First-principles data

An In atom (neighbours O at 2.05, 2.12, 2.14 and 2.26 Å; H at 1.85 Å; nearest metal Zn at 3.09 Å; 1.85 Å from the defect) at an O vacancy holding one H (charge -1; as H on metal; the missing O was bonded to 2 In and 1 Ga; nearest metals Ga at 1.9 Å, In at 2.0 Å, In at 2.2 Å, Zn at 3.3 Å and Zn at 3.4 Å) in amorphous InGaZnO4 with a low mass density of 4.75 g cm⁻³ was studied in r²SCAN ΔSCF (remark: not checked against measurements; a learned potential made the glass; the structure isn't a minimum in HSE06; metals trap two of the electrons, and in HSE06 such forms are almost never as stable as charge +1; without the cell's charged background, about 0.2 eV higher per unit of positive charge), where its In 3d core-level binding energy shift relative to the In average in the defect-free film equals 0.29 eV.